Simulation summary

low-density amorphous InGaZnO4 (5.24 g/cm³), H atom (neighbours Zn at 1.76 Å (which has 4 O); nearest O at 2.39 and 2.56 Å) with the most spin in its sphere at interstitial H (charge 0; as H on metal; nearest metals Zn at 1.8 Å, Ga at 3.1 Å, Zn at 3.2 Å, In at 3.2 Å and In at 3.3 Å)
functional: r²SCAN
remark: a learned potential made the glass; this form is never the stable one in HSE06
A_iso(¹H): 1058 MHz
smallest-magnitude principal value of the ¹H hyperfine tensor: 1055 MHz
principal value of A(¹H) with the second-largest magnitude: 1059 MHz
A_max(¹H) (hyperfine principal value of largest magnitude): 1061 MHz